First-principles data

Q: What does B2GP-PLYP-D3(BJ)//ωB97X-D3(BJ) give for the gas-phase dissociative electron attachment e⁻ + InBr3(PMe3) → InBr3⁻ + PMe3 (remark: not checked against measurements)?
A: The thermodynamic energy threshold E_thr at 0 K is -0.85 eV.

Q: What does B2GP-PLYP-D3(BJ)//ωB97X-D3(BJ) give for the gas-phase dissociative electron attachment e⁻ + GeMeCl3 → GeMeCl2⁻ + Cl (remark: not checked against measurements)?
A: The thermodynamic energy threshold E_thr at 0 K is 1.17 eV.

Task: estimate the ωB97M-V//ωB97X-D3(BJ) result for the gas-phase dissociative ionization e⁻ + C3H6 → CH3CCH2 + H⁺ + 2 e⁻ (parent molecule: propene).
Answer: thermodynamic energy threshold E_thr at 0 K 18.02 eV

Q: What does PBE0-D3(BJ)//ωB97X-D3(BJ) give for the gas-phase dissociative ionization e⁻ + MgH(NMe2) → Mg(NMe2) + H⁺ + 2 e⁻ (remark: not checked against measurements)?
A: The thermodynamic energy threshold E_thr at 0 K is 16.41 eV.

Task: estimate the CCSD(T)//ωB97X-D3(BJ) result for the gas-phase reaction e + OsH4 → OsH3 + H⁺ + 2e (remark: not checked against measurements).
Answer: thermodynamic energy threshold E_thr at 0 K 16.58 eV

Q: What does PBE0-D3(BJ)//ωB97X-D3(BJ) give for dissociative electron attachment to gas-phase ZrF2Cl2 yielding ZrFCl2⁻ + F (remark: not checked against measurements; a ground state's spin is unsure)?
A: The thermodynamic energy threshold E_thr at 0 K is 5.30 eV.

Task: estimate the CCSD(T)//ωB97X-D3(BJ) result for the gas-phase ion-pair dissociation e⁻ + GeCl2Br2 → GeCl2Br⁺ + Br⁻ + e⁻ (remark: not checked against measurements).
Answer: thermodynamic energy threshold E_thr at 0 K 8.21 eV

Q: What does PBE0-D3(BJ)//ωB97X-D3(BJ) give for the gas-phase dissociative ionization e⁻ + SiH3(vinyl) → SiH2(vinyl)⁺ + H + 2 e⁻ (remark: not checked against measurements)?
A: The thermodynamic energy threshold E_thr at 0 K is 10.85 eV.

Q: What does PBE0-D3(BJ)//ωB97X-D3(BJ) give for the gas-phase dissociative electron attachment e⁻ + AlH(tBu) → AlH⁻ + tBu (remark: not checked against measurements)?
A: The thermodynamic energy threshold E_thr at 0 K is 1.12 eV.

Task: estimate the r2SCAN-D4//ωB97X-D3(BJ) result for the gas-phase dissociative ionization e⁻ + Ta(vinyl)Cl4 → Ta(vinyl)Cl3 + Cl⁺ + 2 e⁻ (remark: not checked against measurements).
Answer: thermodynamic energy threshold E_thr at 0 K 16.85 eV

Task: estimate the r2SCAN-D4//ωB97X-D3(BJ) result for the gas-phase dissociative electron attachment e⁻ + InBr3(PMe3) → InBr2(PMe3)⁻ + Br (remark: not checked against measurements).
Answer: thermodynamic energy threshold E_thr at 0 K 0.99 eV

Q: What does B2GP-PLYP-D3(BJ)//ωB97X-D3(BJ) give for the gas-phase reaction e + HOCO → C(OH) + O⁺ + 2e (parent molecule: hydroxyformyl radical) (remark: not checked against measurements)?
A: The thermodynamic energy threshold E_thr at 0 K is 20.21 eV.

Task: estimate the PBE0-D3(BJ)//ωB97X-D3(BJ) result for dissociative electron attachment to gas-phase SiH2(OH2) yielding H⁻ and SiH(OH2) (remark: not checked against measurements).
Answer: thermodynamic energy threshold E_thr at 0 K 2.55 eV

Task: estimate the PBE0-D3(BJ)//ωB97X-D3(BJ) result for the gas-phase dissociative ionization e⁻ + SnMe2(NH2)2 → SnMe(NH2)2⁺ + CH3 + 2 e⁻ (remark: not checked against measurements).
Answer: thermodynamic energy threshold E_thr at 0 K 9.03 eV

Task: estimate the r2SCAN-D4//ωB97X-D3(BJ) result for the gas-phase ion-pair formation e⁻ + N2O → NO⁻ + N⁺ + e⁻ (parent molecule: nitrous oxide) (remark: not checked against measurements).
Answer: thermodynamic energy threshold E_thr at 0 K 19.63 eV

Q: What does r2SCAN-D4//ωB97X-D3(BJ) give for the gas-phase dissociative electron attachment e⁻ + ZnMeI → ZnMe + I⁻ (remark: not checked against measurements)?
A: The thermodynamic energy threshold E_thr at 0 K is 0.46 eV.

Task: estimate the ωB97M-V//ωB97X-D3(BJ) result for gas-phase dissociative attachment (e + FeH(CO)2 → CO + FeH(CO)⁻) (remark: not checked against measurements; a ground state's spin is unsure; spin-contaminated).
Answer: thermodynamic energy threshold E_thr at 0 K -0.18 eV

Q: What does ωB97M-V//ωB97X-D3(BJ) give for the gas-phase reaction e + MoO(OH) → Mo(OH) + O⁺ + 2e (remark: not checked against measurements)?
A: The thermodynamic energy threshold E_thr at 0 K is 20.29 eV.

Task: estimate the B2GP-PLYP-D3(BJ)//ωB97X-D3(BJ) result for the gas-phase dissociative electron attachment e⁻ + InMe2(hfac) → InMe2⁻ + hfac (hfac: hexafluoroacetylacetonato) (remark: not checked against measurements).
Answer: thermodynamic energy threshold E_thr at 0 K 3.41 eV

Task: estimate the PBE0-D3(BJ)//ωB97X-D3(BJ) result for the gas-phase dissociative electron attachment e⁻ + Sc(OMe)2 → Sc(OMe) + OCH3⁻ (remark: not checked against measurements).
Answer: thermodynamic energy threshold E_thr at 0 K 3.21 eV

Q: What does r2SCAN-D4//ωB97X-D3(BJ) give for gas-phase dissociative attachment (e + TiCl4(AsH3) → AsH3 + TiCl4⁻) (remark: not checked against measurements)?
A: The thermodynamic energy threshold E_thr at 0 K is -2.42 eV.

Task: estimate the ωB97M-V//ωB97X-D3(BJ) result for the gas-phase dissociative electron attachment e⁻ + PhPO3H2 → C6H6O2P (SMILES O=[P](O)c1ccccc1) + OH⁻ (parent molecule: phenylphosphonic acid) (remark: not checked against measurements).
Answer: thermodynamic energy threshold E_thr at 0 K 3.37 eV

Q: What does B2GP-PLYP-D3(BJ)//ωB97X-D3(BJ) give for the gas-phase ion-pair formation e⁻ + AlMeI → AlMe⁺ + I⁻ + e⁻ (remark: not checked against measurements)?
A: The thermodynamic energy threshold E_thr at 0 K is 6.98 eV.

Q: What does PBE0-D3(BJ)//ωB97X-D3(BJ) give for the gas-phase dissociative ionization e⁻ + ZnEt2(AsH3) → ZnEt(AsH3) + C2H5⁺ + 2 e⁻ (remark: not checked against measurements)?
A: The thermodynamic energy threshold E_thr at 0 K is 10.86 eV.

Task: estimate the CCSD(T)//ωB97X-D3(BJ) result for the gas-phase ion-pair dissociation e⁻ + CF2I → CFI⁺ + F⁻ + e⁻ (remark: not checked against measurements).
Answer: thermodynamic energy threshold E_thr at 0 K 10.02 eV

Q: What does CCSD(T)//ωB97X-D3(BJ) give for the gas-phase ion-pair formation e⁻ + AlCl(OH) → Al(OH)⁺ + Cl⁻ + e⁻ (remark: not checked against measurements)?
A: The thermodynamic energy threshold E_thr at 0 K is 8.39 eV.

Task: estimate the ωB97M-V//ωB97X-D3(BJ) result for the gas-phase dissociative electron attachment e⁻ + ScCl2(OiPr) → ScCl(OiPr)⁻ + Cl (remark: not checked against measurements).
Answer: thermodynamic energy threshold E_thr at 0 K 4.22 eV

Task: estimate the B2GP-PLYP-D3(BJ)//ωB97X-D3(BJ) result for the gas-phase dissociative ionization e⁻ + LaMe2(OH) → LaMe(OH) + CH3⁺ + 2 e⁻ (remark: not checked against measurements).
Answer: thermodynamic energy threshold E_thr at 0 K 12.31 eV

Q: What does PBE0-D3(BJ)//ωB97X-D3(BJ) give for the dissociative (e,2e) ionization of gas-phase Rh(CO)(N2) to N2⁺ and neutral Rh(CO) (remark: not checked against measurements)?
A: The thermodynamic energy threshold E_thr at 0 K is 16.60 eV.

Task: estimate the ωB97M-V//ωB97X-D3(BJ) result for the gas-phase ion-pair formation e⁻ + LuMe2 → LuMe⁺ + CH3⁻ + e⁻ (remark: not checked against measurements).
Answer: thermodynamic energy threshold E_thr at 0 K 8.60 eV

Task: estimate the ωB97M-V//ωB97X-D3(BJ) result for the gas-phase dissociative electron attachment e⁻ + PO(OMe)2 → P(OMe)2 + O⁻ (remark: not checked against measurements).
Answer: thermodynamic energy threshold E_thr at 0 K 3.86 eV

Q: What does CCSD(T)//ωB97X-D3(BJ) give for the gas-phase dissociative electron attachment e⁻ + Sn(OEt) → Sn + OEt⁻ (remark: not checked against measurements; an atom's spin-orbit lowering may be too small)?
A: The thermodynamic energy threshold E_thr at 0 K is 1.53 eV.